Simulation summary

| Formula | System | Theory | Remark | d_avg of the bonds involved in the stretching mode [Å] |
|---|---|---|---|---|
| amorphous SiO2 surface model (OH coverage = 4.1 nm⁻²) | band of the symmetric Si-O stretch of O bonded to C and Si (mixed with the skeletal bend at Si bonded to C and three O; Si-C stretch of CH2 bonded to C and Si; one mode per cell) at the reacting site after the step O-H* + Si(nPr)(OMe)3 → O-Si(nPr)(OMe)2* + MeOH, 1.5 nm² cell | PBEsol | one small patch, and a learned potential made the glass; the product may have lower forms | 1.655 |
| (2×1)-reconstructed Si(100) surface with each dimer atom capped by a single H | band of the Si-H stretch of SiH bonded to three Si (5 modes per cell) at the reacting site before the step Si-H* + MoCl5 → Si-MoCl4* + HCl, 1.2 nm² cell | PBEsol | - | 1.506 |